Calculations on Tl$_4$OBr$_2$ (No. 11) with r2SCAN+rVV10 yield a number of electrons in occupied 6s states per Tl atom of 1.7, a centroid of the occupied Tl 6s PDOS (E$_{VBM}$ = 0) of -3.66 eV, a number of electrons in occupied 6p states per Tl atom of 0.8, a centroid of the occupied Tl 6p PDOS (E$_{VBM}$ = 0) of -2.45 eV, a number of electrons in occupied 2p states per O atom of 4.9 and a centroid of the occupied O 2p PDOS (E$_{VBM}$ = 0) of -1.77 eV.
With r2SCAN+U, we obtain for W$_8$LaO$_{24}$ (No. 139) a lanthanum 5d density of states at the Fermi energy per eV per lanthanum atom of 0.018, a lanthanum 4f density of states at the Fermi energy per eV per lanthanum atom of 0.020, a tungsten 5d density of states at the Fermi energy per eV per tungsten atom of 0.45 and an oxygen 2p density of states at the Fermi energy per eV per oxygen atom of 0.030.
Calculations on Al$_5$Ni$_3$ (No. 15) with r2SCAN yield a CIELAB lightness of 82, a CIE 1976 a* coordinate of -1, a b* value of 4 and a CIELAB chroma of 4.
With r2SCAN+rVV10, we obtain for PtFr$_3$H$_5$ (No. 127) an E above hull of 0.0 meV/atom, a density of 6.89 g/cc and a formation energy with SOC of -0.396 eV/atom.